compound & symmetry & theory & result & expt. \\
\hline
BaAg2SnS4 & I222 & r²SCAN+rVV10 & crystal density 5.03 g/cm³; formation energy ΔE_cp relative to the most competing phases -30 meV atom⁻¹; crystal binding energy relative to isolated atoms 3.97 eV atom⁻¹ & density 4.99 g/cm³ (orthorhombic, single crystal, X-ray density) \\
CuY2O4 & I4/mmm & r²SCAN & crystal density 5.90 g/cm³; formation energy ΔE_cp relative to the most competing phases 29 meV atom⁻¹; crystal binding energy relative to isolated atoms 6.31 eV atom⁻¹ & - \\
SnZnNiLa6 & Immm & r²SCAN & crystal density 6.46 g/cm³; formation energy ΔE_cp relative to the most competing phases 53 meV atom⁻¹; crystal binding energy relative to isolated atoms 4.01 eV atom⁻¹; N(E_F) 1.17 per eV per atom & - \\
Al3Cu3Zr2 & Im-3m & r²SCAN & crystal density 5.89 g/cm³; formation energy ΔE_cp relative to the most competing phases 161 meV atom⁻¹; crystal binding energy relative to isolated atoms 4.53 eV atom⁻¹; N(E_F) 0.62 per eV per atom & - \\